DFT results

Within r²SCAN+rVV10, the band of the symmetric Ge-O stretch of OH bonded to Ge (one mode per cell) at the reacting site before the step Ge-O-H* + HfCl4 → Ge-O-HfCl3* + HCl (earlier: GeCl4 binds at O-H and loses Cl as HCl, then H2O replaces the grafted group's Cl with OH, releasing HCl (three times)) on hydroxylated α-cristobalite SiO2(101) (single silanols, 4.9 OH/nm²) (1.6 nm² cell) (remark: less sure, as it couples to atoms that were held) is found to have a weight of the assigned motion in the band of 79 %. The band of the bend of CH bonded to two C and Ru (mixed with the C-C stretch of CH bonded to two C and Ru; the 4th highest in wavenumber of 6 such; 2 modes per cell) at the reacting site after the step RuCp2 → C10H9Ru* + H* (RuCp2 dissociates at a C-H bond of a ring) on bare Ru(0001) (1.0 nm² cell) was studied in r²SCAN+rVV10 (remark: the product may have lower forms), where its weight of the assigned motion in the band equals 54 %.